Simulation summary

NaLiMg2F6 in Amm2, -1% biaxial strain in the (100) plane | DFT (r2SCAN) | cell volume per atom: 10.1 A^3/atom
MgInLi2 in Fm-3m, no. 225, at 2 GPa | DFT (r2SCAN) | cell volume per atom: 17.4 A^3/atom
ordered InP0.25As0.75 in P-4m2, no. 115 | GFN1-xTB (tight binding) | cell volume per atom: 27.7 A^3/atom
YPr in R-3m, no. 166 | DFT (PBE) (remark: not the ground state) | cell volume per atom: 32.7 A^3/atom